A neutral Ca-on-Sr antisite (site 1 of 2) in BaSr2CaSe4 [P2/m] (32-atom cell, from the pure elements) was studied in PET-OMat-S (machine-learned potential), where its energy of formation equals 0.32 eV.

Within optPBE-vdW, a neutral Sn vacancy in CdSn2Te3 [I4/mmm] (30-atom cell, from the pure elements) (remark: doubtful: it includes the strain energy of another functional's geometry) is found to have an energy of formation of 0.54 eV.

Within HSE06, the neutral Va_Ga defect (site 2 of 2) in triclinic CdGa₂Se₂Te₂ [P1] (relative to the pure elements, supercell of 35 atoms) (remark: doubtful: it includes the strain energy of another functional's geometry) is found to have an energy of formation of 3.41 eV.

Within HSE06, the neutral Va_Ti defect in tetragonal TiW₂Al₅ [P4/mmm] (relative to the pure elements, supercell of 32 atoms) (remark: doubtful: it includes the strain energy of another functional's geometry) is found to have an energy of formation of 1.30 eV.